First-principles data

[RPBE//r²SCAN+rVV10] α-quartz SiO2(0001) with a geminal silanol density of 9.7 nm⁻², etch step (*O)2SiF2 + CH3F(g) → (*O)SiF3 + *OCH3 (CH3F breaking the Si-O back bond), supercell cross-section 1.44 nm² (remark: r2SCAN+rVV10 missed its lab check on barriers): intrinsic activation barrier (referenced to the adsorbed reactants) = 3.85 eV, ΔE‡ measured from the separated reactants = 3.76 eV, energy barrier for the reverse reaction, starting from an intermediate = 1.10 eV
[rev-vdW-DF2//r²SCAN+rVV10] Si(111), with one H on each top Si atom, reaction Si-H* + MgCp2 → Si-Mg(C5H5)* + CpH (ligand exchange on a hydrogen-ended surface), 1.15 nm² cell (remark: not checked against measurements): transition-state energy above the adsorbed reactants = 1.38 eV, E(TS) − E(separated reactants) = 0.99 eV, Ea,rev (from adsorbed products) = 0.88 eV, overall activation energy (maximum energy increase from any state to any later state, including desorption) = 1.38 eV